CoGaGe in P4/nmm, +2.4% biaxial strain in the (001) plane, other dimensions held by DFT (LDA) => DOS near EF (about ±0.2 eV) 0.647 states/eV per atom, strain energy 14.68 meV/atom, mean in-plane stress σ∥ (positive = tensile) 6.614 GPa
Cu₂In₃Au₂ in C2/m by optB88-vdW => DOS near EF (about ±0.2 eV) 0.327 states/eV per atom